(Al, Gd)-codoped Hf0.5Zr0.5O2 in the antipolar Pbca structure (6.25% and 6.25% cation substitution, respectively, with compensating vacancies at 3.12% of O sites), no applied stress, one SQS realization with cell contents Hf14Zr14Al2Gd2O62; r²SCAN+rVV10 (remark: not checked against measurements); shortest pseudocubic lattice parameter: 5.044 Å; second-longest pseudocubic lattice parameter: 5.071 Å; longest edge of the pseudocubic cell: 5.203 Å
F diffusion into the Cu(100) surface, the most weakly bound atom of an adsorbed layer of 5.1 F atoms/nm² (3 per cell), with the others left on the surface, from its most stable site on the surface to that 2.15 to 4.3 Å deep; BEEF-vdW + harmonic transition-state theory on rescaled rev-vdW-DF2 geometries and vibrations (remark: not checked against measurements; a lower route may have been missed; the saddle leads to a state with another adatom moved); rate constant at 200 °C expressed as log₁₀(k/s⁻¹): -18.0; rate constant at 300 °C expressed as log₁₀(k/s⁻¹): -12.7; rate constant at 400 °C expressed as log₁₀(k/s⁻¹): -9.0
bare (100)-oriented germanium surface with asymmetric dimers in a primitive (2×2) pattern, C atom (in C4H10AlO; bonded to 3 H and C; one of 2 alike) of the adsorbed product of the step AlMe2(OiPr) → AlMe(OiPr)* + Me*, coverage 0.78 × 10¹⁴ cm⁻²; r²SCAN ΔSCF on r²SCAN+rVV10 geometries (remark: its lab check passed, but had no case like this; the product may have lower forms); binding energy E_b of the carbon 1s level with respect to the vacuum level of the surface without adsorbates (calibrated to one measured line): 289.95 eV
amorphous ternary oxide containing indium and gallium in a mole ratio of 3 to 1, O atom (neighbours Ga at 1.86 Å (which has 4 O), In at 2.07 Å (6 O), In at 2.09 Å (6 O); 2.92 Å from the defect) at an O vacancy (charge +2; the missing O was bonded to 4 In; nearest metals In at 2.5 Å, In at 2.6 Å, In at 2.7 Å, In at 2.8 Å and Ga at 2.9 Å); LAK on r²SCAN geometries (remark: such values missed their lab check; a learned potential made the glass); nuclear quadrupole coupling constant C_Q of ¹⁷O: 4.35 MHz; quadrupolar asymmetry: 0.39
adsorbed Al(CH3)ClI → adsorbed Al(CH3)I + adsorbed Cl on θ-CuAl2(101) with Al/Cu termination; RPBE//rev-vdW-DF2 (remark: this method puts whole depositions too far uphill); reaction energy at infinite separation of the adsorbed species: 0.01 eV
MoBr4 adsorbed on Mo(110) precovered with 10.7 CO per nm², 1.12 nm² cell; RPBE//rev-vdW-DF2 (remark: a rough estimate, and no saddle; the path's top lies elsewhere); molecular penetration barrier of the covering layer, gas-phase reference: 4.23 eV
hydrogen-terminated silicon (110) with one hydrogen atom on each outermost silicon atom, O atom (in HO4Ru; bonded to Ru, and to Si of the surface; O-Ru 1.99 Å, O-surface Si 1.63 Å) of reacted RuO4 (split into HO3Ru (with H from the slab, on Si) and O (on Si)), coverage 0.80 × 10¹⁴ cm⁻²; r²SCAN on r²SCAN+rVV10 geometries (remark: other products may be lower); atoms-in-molecules (AIM) charge on O in the ground state: -1.28 e; O Bader charge (core-hole state, incl. hole charge): -0.80 e; adsorbate Bader electron gain in the core-hole state (overstates charge transfer): 0.63
hydroxylated monoclinic ZrO2 (-111) with terminal OH, bridging OH and H2O densities of 2.3, 2.3 and 2.3 nm⁻² respectively, reaction O-H* + AlMe2(OiPr) → O-AlMe(OiPr)* + CH4 (first ligand exchange), surface cell area 1.33 nm²; r²SCAN+rVV10 (remark: not checked against measurements); ΔE_rxn from the separated reactants to the separated products: -3.96 eV; best-site reaction energy including product desorption, from separated reactants to separated products (best of the sites found): -4.06 eV; ΔE_rxn from the separated reactants to the adsorbed products, prior to desorption: -4.23 eV; desorption energy E_des (gaseous product): 0.26 eV
α-cristobalite SiO2(101) with a single-silanol surface concentration of 4.9 × 10¹⁴ cm⁻², reaction O-AlMe(OiPr)* + NH3 → O-AlMe(NH2)* + iPrOH (co-reactant's ligand exchange; following O-H* + AlMe2(OiPr) → O-AlMe(OiPr)* + CH4; the grafted Al is bonded to one O and one OH of the surface), 1.63 nm² surface cell; transition-state theory on RPBE//r²SCAN+rVV10 (remark: r2SCAN+rVV10 missed its lab check on barriers); log10 of the rate constant (s⁻¹) for reaction from the adsorbed state at 300 °C: 5.3; log10 of the rate constant (s⁻¹) for reaction from the adsorbed state at 400 °C: 6.3
B1 magnesium oxide, Sn_Mg center, charge +1, spin 1/2, about Oh symmetry, nucleus: O with 5 Mg at 2.07 to 2.16 Å and 1 Sn at 2.18 Å, 2.18 Å from the atom with the most spin, mean of 6 alike; r²SCAN on HSE06 geometries (remark: this charge is never the stable one); eQV_zz/h at the ¹⁷O nucleus: -1.66 MHz; Voronoi spin population of the atom: 0.091 electrons
Ru(0001), with a quarter layer of O in hcp hollows (2×2), band of the C-C stretch of CH bonded to two C and Pt (mixed with the bend of CH bonded to two C and Pt; C-C stretch of CH2 bonded to C and Ru; the 4th highest in wavenumber of 4 such; one mode per cell) at the reacting site after the step Pt(MeCp)Me3 → C9H15Pt* + H* (Pt(MeCp)Me3 dissociates at a C-H bond of the ring's methyl), 1.0 nm² cell; r²SCAN+rVV10 (remark: not checked against measurements; the product may have lower forms); infrared intensity per cell for polarization perpendicular to the surface: 0.0 km/mol
a-InGaZnO4 cooled at a rate of 270 × 10¹² K/s, H atom (neighbours Zn at 1.63 Å (which has 3 O), Zn at 1.68 Å (4 O); nearest O at 2.56 and 2.79 Å) at an O vacancy holding one H (charge 0; as H on metal; the missing O was bonded to 2 In and 2 Zn; nearest metals Zn at 1.7 Å, Zn at 1.8 Å, Ga at 2.7 Å, In at 2.7 Å and Ga at 3.3 Å); LAK on r²SCAN geometries (remark: not checked against measurements; a learned potential made the glass; it may ionize in a larger cell; this form is never the stable one in HSE06); A_iso(¹H): 8.1 MHz; ¹H A-tensor principal value (smallest by absolute value): 7.2 MHz; intermediate-magnitude principal value of the ¹H hyperfine tensor: 7.4 MHz; principal ¹H hyperfine coupling constant of greatest magnitude: 9.5 MHz
decomposition of Zr(C2H4)F3* to ZrF3* + C2H4* on D0₂₃-structured (I4/mmm) ZrAl3(110) with Al termination; harmonic transition-state theory on RPBE//rev-vdW-DF2 (remark: the saddle has no imaginary mode on a rigid slab); log10 k_fwd (s⁻¹) at 200 °C: 2.3; log10 k_fwd (s⁻¹) at 300 °C: 4.2; log10 k_fwd (s⁻¹) at 400 °C: 5.6; log10 k_b (s⁻¹ per site, unit coverages) at 300 °C: 6.0
iridium in Fm-3m, unsupported (111) film with a thickness of 3.11 nm, made, 14 atomic layers thick, top surface covered by an ordered fluorine overlayer at 7.8 atoms nm⁻²; r2SCAN meta-GGA (remark: this method missed its lab check on elements' work functions); (Φ_top + Φ_bottom)/2: 6.56 eV
Ni at the Mo(110)/Si-terminated 3C-SiC(111) coincidence interface, one solute per 0.84 nm² of interface, lattice-matched at 6:5 surface cells with a 19.5° twist, mismatch strain of 2.3% and 0.2% taken up by SiC; RPBE (remark: the same calculation in r2SCAN missed its lab check; an idealized interface, with no sites tried inside the SiC; includes a transfer of charge that parted faces wouldn't have); Rice-Wang change in cleavage work per impurity atom (negative when embrittling), impurity left on the SiC side of the cleaved interface: -0.03 eV
non-crystalline Ga2O3, reaction Ga-O + HCl → Ga-Cl + H-O of one molecule with one Ga-O bond, average of 3 typical bonds; r²SCAN+rVV10 (remark: this method missed its lab check on reaction energies; a learned potential made the glass; the search is unsure in glasses with a metal; at some sites the attacked bond doesn't fully break; at some sites it includes a lasting rearrangement of the glass); reaction energy relative to the gas-phase molecule and the pristine glass (negative = exothermic): 0.58 eV
H interstitial impurity inside a free-standing octahedral (1T) ZrSe2 monolayer; rev-vdW-DF2 (remark: a shallow level, mostly set by the cell's size; depends on the cell's size; the same atoms are lower as another defect; one charge is never the lowest in HSE06 (negative U); such values missed their lab check); trap level E_t − E_v (0/−): 0.14 eV; trap depth E_c − E_t (0/−): 0.31 eV; ε(0/-1) vs. vacuum: -5.62 eV
clean W(110), etch step CF4(g) → CF2 (on 1 W) + 2 F (each on 1 W) (CF4 breaking its C-F bond), surface unit cell of 1.13 nm²; r²SCAN+rVV10 (remark: not checked against measurements); adsorption energy of the unreacted molecule (negative = exothermic): -0.22 eV; reaction energy from the separated reactants to the product: -2.73 eV
cuprous oxide in Pn-3m, Cl_O-V_Cu, minimum-energy configuration at every charge state; r2SCAN meta-GGA (remark: not checked against measurements); relaxation volume at charge -1, Fermi level at the top of the valence band: -7.2 Å3; relaxation volume at charge -1, Fermi level at the bottom of the conduction band: -10.1 Å3
Bi/F co-substituted rutile TiO2 (1 Ti-site Bi and 1 O-site F per 16 f.u.), energetically lowest arrangement found, zero-stress geometry, Fmm2, a_rutile ≤ b_rutile (ideal rutile cell); DFT-LDA (remark: not checked against measurements; the rutile cell can't hold a distortion that may lower it); length of lattice vector a: 4.596 Å; lattice constant b: 4.596 Å; lattice constant c: 2.973 Å; V/Z: 31.39 Å3; maximum deviation from 90° of the angles between lattice vectors: 1.1 degrees
NH2/NH-terminated β-Si3N4(0001) (6.0 NH2 nm⁻², 6.0 NH nm⁻²), band of the C-H stretch of CH3 bonded to N (one mode per cell) at the reacting site before the step N-Hf(NH2)(NEtMe)2* + NH3 → N-Hf(NH2)2(NEtMe)* + HNEtMe (earlier: Hf(NEtMe)4 binds at N-H and loses NEtMe as HNEtMe, then NH3 replaces the grafted group's NEtMe with NH2, releasing HNEtMe), 1.5 nm² supercell; DFT (PBEsol); average length of the stretching bonds: 1.104 Å
Ti–N bond breaking by H2PO4⁻(aq) in the Ti(OH)3-NHTi(OH)3 cluster model of an oxidized Ti nitride surface, 3 additional explicit waters, etchant concentration 1 mol/L, via initial coordination of the entering group to the metal; ωB97M-V/SMD//B3LYP-D4 (remark: this method missed its lab check; includes the metal's uptake of water; the metal may hold too few waters; forms with a further bridge, which can be much lower, were left out); E_elec(PC) rel. to isolated reactants: -190.2 kJ/mol
hydroxylated α-Al2O3(0001) with a bridging OH density of 15.3 nm⁻², band of the Al-O stretch of OH bonded to two Al (mixed with the Al-O stretch of OH bonded to two Al and Ru; one mode per cell) at the reacting site after the step O-H* + Ru(EtCp)2 → O-Ru(EtCp)* + EtCpH, 1.4 nm² supercell; rev-vdW-DF2 (remark: not checked against measurements; the product may have lower forms; less sure, as it couples to atoms that were held); infrared intensity per cell for polarization perpendicular to the surface: 0.3 km/mol
rutile (titanium dioxide), Rh_Ti center, charge -1, atom: Ti with 6 O at 1.89 to 2.01 Å, 2.9 Å from the defect; PBEsol ΔSCF on r²SCAN geometries (remark: such values missed their lab check, which had only other elements; less sure, as charge may have moved towards the hole); Ti 2p core-level shift relative to the perfect crystal: -0.26 eV
interstitial O near the interface of amorphous HfO2 on amorphous SiO2, 1.3 Å into the amorphous HfO2 from interface 1, bonded to 3 Hf at charge +1, bonded to 1 Hf + 1 Si at charge -2; TASK (remark: one site in one model; includes a wider rearrangement of the stack; the defect moves or rebonds away from this site; not converged with the cell's size; its depth differs with its charge; the same calculation in HSE06 missed its lab check); effective correlation energy U for defect charge q = 0: 1.36 eV; effective correlation energy U for defect charge q = -1: -0.56 eV
wurtzite gallium nitride, P_N-S_N, charge +1, C1 symmetry, local vibrational mode: the 3rd highest of 3, mainly a stretch of Ga-P, in a phonon gap; PBEsol at r²SCAN's lattice (remark: its lab check passed, but had no case like this); harmonic vibrational frequency: 460 cm-1
gas-phase ligand exchange Pt(CH3)2(cod) + AlI3 → Pt(CH3)(cod)I + Al(CH3)I2, cod: 1,5-cyclooctadiene; ωB97X-D3(BJ); R_Pt–C (reacting bond in reactant 1): 2.06 Å; BO_Mayer(Pt–C) of the reacting bond in reactant 1: 0.93; Hirshfeld charge of Pt in the first reactant: 0.36 e; second reactant's reacting Al–I bond length: 2.43 Å; Mayer's bond order for the reacting aluminum-iodine bond in the second-listed reactant: 1.29; net atomic charge of Al in the second reactant from Hirshfeld analysis: 0.35 e
HfB2 in P6/mmm, Ni migration by the vacancy mechanism, on Hf's site, paired with a vacancy of Hf, rich limits set by the pure elements or spontaneous vacancies, ignoring other compounds; PBEsol on r²SCAN geometries (remark: the same calculation in r2SCAN missed its lab check; may not be converged with the cell's size; a lower path may be missing; diffusion in real samples may be far faster); activation energy of diffusion with equilibrium vacancies, Hf-rich: 9.82 eV; activation energy of diffusion with equilibrium vacancies, B-rich: 6.58 eV
polar Pca2₁ phase of ZrO2 with 6.25 cat.% La and 6.25 cat.% Nb, Zr28La2Nb2O64 SQS supercell, one configuration, matched to the polar phase's (001) plane at -2% biaxial strain, own lowest-energy orientation; HSE06 on r²SCAN+rVV10 geometries (remark: not checked against measurements); energy of the highest filled state with respect to the polar Pca2_1 film's, with the anions as the alignment reference: -0.05 eV; conduction band minimum relative to that of the polar Pca21 film (aligned at the anions): -0.06 eV
amorphous ternary oxide containing indium and gallium in a mole ratio of 2 to 1, O atom (bonded to 2 In and 1 Ga; 3.00 Å from the defect) at interstitial H (charge -1; as H on metal; nearest metals Ga at 1.6 Å, In at 2.5 Å, In at 2.8 Å, In at 3.0 Å and Ga at 3.2 Å); r2SCAN meta-GGA (remark: such values missed their lab check; a learned potential made the glass; usually not the lowest form at this charge); nuclear quadrupole coupling constant C_Q of ¹⁷O: 4.62 MHz; quadrupolar asymmetry: 0.16
single Sb atom adsorbed on Ag(100); r²SCAN+rVV10 (remark: this method missed its lab check on barriers); hopping barrier along the easiest diffusion direction: 0.772 eV; exchange-mechanism migration barrier of the adatom at the surface: 0.712 eV
7-cation-layer α-Al2O3(0001) slab (corundum, R-3c) in vacuum, 2×2 surface cell of 78 Å² with 1 Sc on Al sites in the second cation layer from the surface, unterminated, Miller indices referred to a 4.8 × 4.8 × 13.0 Å cell; r²SCAN+rVV10 (remark: not checked against measurements); mean change on doping in the bond vectors of cation layer 7, counted from the face near the dopants: 0.00 Å